Calculated properties

Q: What does r²SCAN give for orthorhombic Pa₂MoOs₃Al₈ (Cmcm, orthorhombic)?
A: The formation energy is -0.46 eV/atom.